{"formula": "tetragonal NaBa4P3O", "sg": "I4/mcm", "xc": "r2SCAN+rVV10", "calculated direct band gap [eV]": 1.44}
{"formula": "MgC2O4", "sg": "P21/c", "xc": "HSE06", "calculated direct band gap [eV]": 5.30, "calculated band gap including spin-orbit coupling [eV]": 5.30}
{"formula": "monoclinic indium niobate", "xc": "HSE06", "calculated direct band gap [eV]": 4.94, "calculated band gap including spin-orbit coupling [eV]": 4.81}
{"formula": "monoclinic CuP2O6 (copper metaphosphate)", "sg": "C2/c", "xc": "HSE06", "calculated direct band gap [eV]": 4.06}